CaCu2S2 in P-3m1, no. 164 by r²SCAN => calculated Eg 1.62 eV
cubic caesium lead bromide by DD-r²SCANH with spin-orbit coupling => DD-r2SCANH minimum direct gap minus fundamental gap 0.00 eV
MnNi4In in F-43m, transition: Curie by PBE linear response => Weiss constant θ from linear-response Jij 730 K, width of the magnon spectrum calculated by linear response 91 meV
Ba4Cu3O12Te in C2/m, no. 12 by r²SCAN => theoretical density 6.55 g cm⁻³, energy relative to competing phases 61 meV/atom, E_coh 4.59 eV/atom
O3RaRe in Pm-3m, no. 221 by r²SCAN => mean atomic volume 13.7 Å^3/atom
Ca3Lu in Pm-3m by r²SCAN => theoretical density 3.14 g cm⁻³, energy relative to competing phases 177 meV/atom, E_coh 2.47 eV/atom, density of states at the Fermi energy 1.03 per eV per atom
B4EuNi2Ru2 in P-4, no. 81 by GGA-PBE => mean atomic volume 11.7 Å^3/atom
LiHSe in Ama2 by GGA-PBE => formation energy per atom -0.65 eV/atom
NaNi2P2 in C2/m, no. 12 by the learned potential PET-OMATPES, at its own relaxed structure and not DFT's => MLIP-optimized volume 16.19 Å^3/atom, formation energy from geometry optimization with a machine learning interatomic potential alone -0.502 eV/atom, energy above hull after MLIP-only relaxation 54 meV/atom
CrUO6 in C2/c by r²SCAN+U => theoretical density 4.55 g cm⁻³, energy relative to competing phases -12 meV/atom
pseudobrookite iron(III) titanate by r²SCAN+U => maximum local magnetic moment 3.90 Bohr magnetons, μ0M 0.00 T, energy advantage of parallel spin alignment over the best alternative arrangement -116 meV per magnetic atom
F6LiPtRh in P-31c, no. 163 by r²SCAN => mean atomic volume 12.1 Å^3/atom
barium orthovanadate in R-3m, no. 166 by r²SCAN+U => theoretical density 5.16 g cm⁻³, energy relative to competing phases -140 meV/atom [lab value: density = 5.14 g/cm³]
BaCaP2S6 in P21, no. 4 by GGA-PBE => formation energy per atom -1.13 eV/atom
plumbic oxide in P42/nmc, no. 137 by GGA-PBE => theoretical density 9.66 g cm⁻³, energy relative to competing phases 53 meV/atom, E_coh 3.80 eV/atom, density of states at the Fermi energy 0.05 per eV per atom [lab value: PbO2 (P42/mnm): cohesive energy = 3.34 eV per atom (heats of formation); PbO2 (plattnerite, P42/mnm): density = 9.64 g/cm³]
C14 Mg2Tm by GGA-PBE (remark: 4f moments left out) => net magnetic moment μ 0.00 μ_B/atom